DFT results

B3LYP-D4/C-PCM with 12 explicit outer waters gives the neutral complex [Mn(C$_{3}$H$_{2}$O$_{4}$)(H$_{2}$O)$_{4}$] in water (octahedral, sextet, ligand bound by 2 carboxyl O; ligand, in any protonation state: malonate) a mean length of the Mn–O bonds to the ligand's carboxyl donors of 2.183 Å, a mean bond length ⟨Mn–O$_{w}$⟩ of 2.235 Å, a number of H-bonds donated by the solute to the outer waters of 7 and a n$_{HB}$ accepted from outer-shell waters of 8. B3LYP-D4/C-PCM with 12 explicit outer waters predicts that the neutral complex [Mn(C$_{4}$H$_{4}$O$_{6}$)(H$_{2}$O)$_{3}$] in water (octahedral, sextet, ligand bound by 1 alcohol OH and 2 carboxyl O, protonated at alcohol O and coordinated alcohol O; ligand, in any protonation state: L-tartrate) has a mean length of the Mn–O bonds to the ligand's carboxyl donors of 2.175 Å, a mean bond length from Mn to the ligand's alcohol OH of 2.271 Å, a mean bond length ⟨Mn–O$_{w}$⟩ of 2.230 Å, a number of H-bonds donated by the solute to the outer waters of 7 and a n$_{HB}$ accepted from outer-shell waters of 8. B3LYP-D4/C-PCM with 12 explicit outer waters predicts that the neutral complex [Mn(C$_{2}$O$_{4}$)(H$_{2}$O)$_{4}$] in water (octahedral, sextet, ligand bound by 2 carboxyl O; ligand, in any protonation state: oxalate) has a mean length of the Mn–O bonds to the ligand's carboxyl donors of 2.183 Å, a mean bond length ⟨Mn–O$_{w}$⟩ of 2.228 Å, a number of H-bonds donated by the solute to the outer waters of 8 and a n$_{HB}$ accepted from outer-shell waters of 7.